DFT results

Compound	Space group	Case	Theory	Result	experimental value
TeO3	R-3c	Li dopant on a Te site (Li_Te), 1 in 8	r2SCAN	lattice constant a 4.931 Å; lattice constant c 13.21 Å; mean distance from the doped site to its 6 nearest neighbours 1.996 Å; change in volume per atom 0.439 %	-
La3CuSiSe7	P6_3	-	r2SCAN	lattice constant a 10.77 Å; lattice constant c 6.130 Å	a = 10.712 Å (hexagonal)